According to r²SCAN, rhombohedral CdHg4Zn3S8 (R3m, no. 160) has a hole mass (harmonic mean over directions) of 0.288 m_e.